First-principles data

bare Ir(111) surface, Sn atom (bonded to Ir of the surface) of intact adsorbed SnCl4, θ = 0.98 nm⁻²
functional: PBEsol ΔSCF on r²SCAN+rVV10 geometries
remark: its lab check passed, but had no case like this; partly dissociated, with a bond stretched by over 18%; its calibration, in a metal, may not carry over; at best metastable, as a reacted form is lower
Sn 3d5/2 core-level binding energy relative to E<sub>F</sub> (calibrated against one experimental peak): 485.17 eV

F/Si(100)-(2×1) (1 ML, one F per dimer atom), Sn atom (bonded to 4 N) of intact adsorbed Sn(NMe2)4, θ = 0.85 nm⁻²
functional: r²SCAN ΔSCF on r²SCAN+rVV10 geometries
remark: its lab check passed, but had no case like this; its calibration, in a metal, may not carry over; at best metastable, as a reacted form is lower; less sure, as electrons probably drifted into a level that the hole pulls down
BE(Sn 3d5/2) relative to E<sub>vac</sub> of the surface prior to adsorption (single-line experimental calibration): 492.84 eV